| crystal | space group | case | method | E_surf [J m⁻²] |
|---|---|---|---|---|
| TaCo2Al5 | I4/mmm | (001) surface, no spin | r2SCAN | 2.2 |
| AgZn6Ga6 | Immm | (0 1 0) slab | r2SCAN | 0.4 |